Calculated properties

Formula, Symmetry, System, Method, Remark, Result, lab value
Cd₄S₃Te, Pm, -, vdW-DF3-opt2, -, atomic volume 27.7 Å³ per atom, -
BiSeBr, P2₁/m, constrained to the BiSeI lattice, r2SCAN+D3(BJ), -, strong-absorption onset (α = 10 μm⁻¹) 2.760 eV; spectral reflectance at 589 nm 27.12 %; optical constant n at 589 nm 3.173; Im(ñ) at 589 nm 0.045; optical constant n at 193 nm 0.314; Im(ñ) at 193 nm 1.638, -
nickel selenide Ni₂Se₃, R3̄m, constrained to the Pd₂Se₃ lattice, rVV10, -, density of states N(E) averaged over approximately EF ± 0.2 eV 0.763 states/eV per atom, -
zinc lutetium aluminum selenide ZnLuAlSe₄, I4̄, at p = 4 GPa, DFT-PBEsol, -, atomic volume 21.4 Å³ per atom, -
yttrium scandium aluminum nitride YSc₂AlN₄, Pmmm, -, DFT-r2SCAN, -, unit-cell edge length a 3.150 Å; lattice parameter b 4.624 Å; unit cell dimension c 6.337 Å; ρ 4.710 g/cm3; nearest-neighbor distance averaged over all atoms 2.182 Å, -
KCN, Cc, at p = 1.5 GPa, DD-PBE0, -, computed minimum direct band gap 9.625 eV; median energy of optical transitions 15.40 eV, -
iron iridium silicide Fe₃Ir₄Si, I4/mmm, -, DFT-r2SCAN, not the ground state; doubtful: it relaxed to a cell whose proportions differ from the given one's by over 8%, compression modulus 251 GPa, -
barium arsenide BaAs₃, P2₁/c, -, rMS-RPBEl, -, computed bandgap energy 1.21 eV, -
PdNiF6, R-3, spins parallel, DFT-PBEsol, -, unit-cell edge length a 4.888 Å; unit cell dimension c 13.44 Å; ρ 5.000 g/cm3; nearest-neighbor distance averaged over all atoms 1.933 Å, "PdNiF6 (LiSbF6 type, R-3): a = 4.93, c = 13.7 Å"
TlGaF6, R-3, -, DFT-r2SCAN, -, elastic constant C33 84.07 GPa; elastic constant C44 45.17 GPa; Hill-averaged Poisson ratio 0.211; longitudinal sound speed in the polycrystalline material 3.330 km s⁻¹; S-wave velocity of the polycrystalline material 2.014 km s⁻¹; θD from the mean sound velocity 280.0 K, -
Cu4In3, I4/mmm, -, MACE-MPA-0 (machine-learned potential), -, atomic volume 17.0 Å³ per atom, -
magnesium cadmium mercury telluride MgCd₂Hg₂Te₅, C2/m, at p = 4 GPa, DFT-r2SCAN, -, unit-cell edge length a 13.95 Å; lattice parameter b 4.165 Å; unit cell dimension c 10.28 Å; ρ 8.142 g/cm3; nearest-neighbor distance averaged over all atoms 2.927 Å; d_min(Cd–first shell) 2.950 Å, -